Formula  Space group  System  lab value  Functional  Remark  Work function [eV]
TiTaGe2  Amm2  (010) surface, 4.5 Å film  -  DFT (r2SCAN)  -  3.5
Sn2SSe2Te  Pm  nanosheet, 2-layer slab  -  rev-vdW-DF2  doubtful  5.6
WC-type molybdenum mononitride(11-20) surface  -  7.2 Å slab  MoN (phase not stated): work function 5.33 eV (capacitor top electrode material)  DFT-PBE  -  4.3
rock-salt hafnium(IV) carbide(001) surface  -  11.6 Å slab  HfC (Fm-3m): work function 3.4 eV  DFT (LDA)  -  4.6
HfTi2N2O  I4mm  (110) surface, 8.6 Å film  -  revPBE  -  1.8
palladium nickel silicide PdNiSi2  -  film with its surfaces parallel to the (010) planes, film thickness ~11 Å, plane indexed on the ordered lattice, Ge replacing the outermost Si atoms  -  DFT-PBE  -  4.5
Cu2Al3  I4/mmm  (101) surface, 10.9 Å film  -  DFT-PBEsol  -  4.3
V2CO2  -  sheet  -  DFT (r2SCAN)  doubtful  5.6
alpha-TiCl3  R-3  sheet, 2 layers  -  rev-vdW-DF2  -  5.4
Mn-Zn-Al compound Mn2ZnAl  P4/mmm  (110) face, 7.7 Å slab  -  DFT-PBEsol  -  4.4
C49 TiSi2  Cmcm  (001) surface, 5.4 Å film  TiSi2 (Fddd): work function 3.95 eV  DFT-PBE  -  4.4
rock-salt lutetium monobismuthide(001) surface  Fm-3m  9.2 Å slab  -  WC  -  3.7
CuAl2-type Zr2Ni(101) surface  -  6.1 Å slab  -  DFT-PBE  -  3.6
L10 MnGa(110) surface  P4/mmm  7.6 Å slab  -  DFT-PBEsol  -  4.6
TiSSe  P63mc  nanosheet, 2-layer slab  -  PBE+D3(BJ)  doubtful  5.4
nickel monoaluminide  -  film with its surfaces parallel to the (110) planes, ~14 Å thick, outermost Al replaced by Pt  -  DFT-PBE  -  5.2
Au  Fm-3m  (001) surface, 10.2 Å film  work function 5.47 eV (fcc, single crystal, (001) face)  optB88-vdW  -  5.4
NbS2  R-3m  sheet, 1 layer  -  r2SCAN+rVV10  -  5.4
YCuAs2  P4/nmm  (100) surface, 3.9 Å film  -  DFT (r2SCAN)  -  4.3
Co  Fm-3m  (111) surface, 16.0 Å film  Co (fcc, Fm-3m): work function 5 eV  DFT-PBEsol  -  5.2
Ni-Mn compound NiMn  R-3m  (10-10) face, 4.9 Å slab  -  DFT (r2SCAN)  doubtful  4.7
GeIn2Te4  R-3m  sheet, 2 layers  -  r2SCAN+rVV10  -  5.3
zirconium(I) chloride  -  S_Cl in a sheet, S doping level: 12.5%  -  DFT-PBEsol  doubtful  4.8
Cr3S4-type tricobalt tetraselenide(001) surface  -  10.6 Å slab  -  DFT (LDA)  -  5.0